Computed values

## Ag-Al compound Ag3Al (C2/c), (001) face, 4.7 Å thick film
hybrid DFT (HSE06) results
remark: doubtful: it includes the strain energy of another functional's geometry
surface energy: 0.8 J/m²

## Co3Pt2Al (P4/mmm), (110) surface, 7.6 Å film
DFT (r2SCAN) results
surface energy: 2.0 J/m²

## Cd2MgS2Se (Imm2), (100) face, 10.4 Å thick film
DFT (r2SCAN) results
surface energy: 0.5 J/m²

## thallium mercury chloride TlHgCl3 (Pnma), (010) face, 8.6 Å thick film
hybrid DFT (HSE06) results
remark: doubtful: it includes the strain energy of another functional's geometry
surface energy: 0.1 J/m²

## nickel tin arsenide Ni2SnAs (Pmmn), (001) face, 13.0 Å thick film
DFT (r2SCAN) results
surface energy: 1.1 J/m²

## Co-Pt compound CoPt2 (I41/amd), (110) face, 4.0 Å thick film
MEAM (force field) results
surface energy: 2.3 J/m²

## V2MoO6 (P42/mnm), (101) surface, 8.1 Å film
DFT (r2SCAN) results
remark: doubtful: it includes the strain energy of another functional's geometry
surface energy: 1.1 J/m²

## MoCr (Fd-3m), (111) surface, 13.8 Å film
DFT (r2SCAN) results
surface energy: 3.2 J/m²

## OsAl (Pm-3m), (110) surface, 6.4 Å film
SevenNet-l3i5 (machine-learned potential) results
surface energy: 2.2 J/m²

## Co-Ni-Cu compound CoNiCu6 (P3m1), (11-20) face, 3.7 Å thick film
DFT (r2SCAN) results
surface energy: 2.0 J/m²

## ordered Ba0.5Sr0.5Se0.5Te0.5 (R3m), (11-20) face, 11.6 Å thick film
WC results
remark: doubtful: it includes the strain energy of another functional's geometry
surface energy: 0.6 J/m²

## Ti5GeSb2 (I4/mcm), (101) surface, 6.9 Å film
hybrid DFT (HSE06) results
remark: doubtful: it includes the strain energy of another functional's geometry
surface energy: 1.6 J/m²

## Ta-Nb compound Ta10Nb (C2/m), (001) face, 7.1 Å thick film
hybrid DFT (HSE06) results
remark: doubtful: it includes the strain energy of another functional's geometry
surface energy: 2.9 J/m²

## Ta-Pt compound Ta5Pt (C2/m), (100) face, 19.3 Å thick film
DFT (PBEsol) results
surface energy: 3.6 J/m²

## MgZn3S3Se (P3m1), (11-20) surface, 7.8 Å film
MS1 results
remark: doubtful: it includes the strain energy of another functional's geometry
surface energy: 0.4 J/m²

## VCu2 (P6/mmm), (10-11) surface, 10.0 Å film
MACE-MPA-0 (machine-learned potential) results
surface energy: 1.5 J/m²

## silver indium sulfide AgInS2 (Pmn21), (100) face, 8.2 Å thick film
PET-OMat-S (machine-learned potential) results
surface energy: 0.2 J/m²

## TlCO2H (Pnna), (001) face, 8.7 Å thick film
r2SCAN+SOC results
remark: doubtful: it includes the strain energy of another functional's geometry
surface energy: 0.2 J/m²

## RbBrF2 (R-3m), (11-20) face, 6.8 Å thick film
PET-MAD-S 1.6 (machine-learned potential) results
surface energy: 0.2 J/m²

## lanthanum gallium selenide LaGaSe2 (Pmc21), (010) face, 11.6 Å thick film
PET-OMat-S (machine-learned potential) results
surface energy: 0.6 J/m²

## SrMgGe (Pnma), (100) surface, 3.9 Å film
optPBE-vdW results
remark: doubtful: it includes the strain energy of another functional's geometry
surface energy: 0.9 J/m²

## Ba-Mg compound Ba5Mg (C2/m), (100) face, 13.6 Å thick film
PET-OMat-S (machine-learned potential) results
surface energy: 0.2 J/m²

## calcium rhodium antimonide Ca2Rh2Sb (C2/c), (010) face, 11.3 Å thick film
DFT (r2SCAN) results
surface energy: 1.2 J/m²

## LaZnPS (R-3m), (11-20) surface, 4.3 Å film
HISS results
remark: doubtful: it includes the strain energy of another functional's geometry
surface energy: 0.5 J/m²

## La-Au-Zn-Al compound LaAu2ZnAl (I-4m2), (100) face, 4.2 Å thick film
DFT (r2SCAN) results
surface energy: 1.2 J/m²

## Pt-Ag compound Pt2Ag3 (P42/m), (110) face, 8.9 Å thick film
DFT (PBEsol) results
surface energy: 1.8 J/m²

## strontium platinum aluminum silicide SrPtAl2Si (I4mm), (100) face, 8.4 Å thick film
hybrid DFT (HSE06) results
remark: doubtful: it includes the strain energy of another functional's geometry
surface energy: 1.1 J/m²

## Ti8C2N3 (C2/m), (110) face, 15.3 Å thick film
DFT (r2SCAN) results
surface energy: 2.6 J/m²

## palladium silver gallium fluoride PdAg2GaF6 (P-1), (110) face, 6.5 Å thick film
DFT (LDA) results
remark: doubtful: it includes the strain energy of another functional's geometry
surface energy: 0.8 J/m²

## Zr4CN3 (P4/mmm), (110) surface, 9.2 Å film
DFT (LDA) results
remark: doubtful: it includes the strain energy of another functional's geometry
surface energy: 1.8 J/m²

## Mg-Sc-Ni compound MgSc2Ni (P4/mmm), (110) face, 6.8 Å thick film
HSE12s results
remark: doubtful: it includes the strain energy of another functional's geometry
surface energy: 1.2 J/m²

## Ba-Ag-Ga compound BaAgGa3 (I4mm), (100) face, 4.5 Å thick film
DFT (r2SCAN) results
surface energy: 0.8 J/m²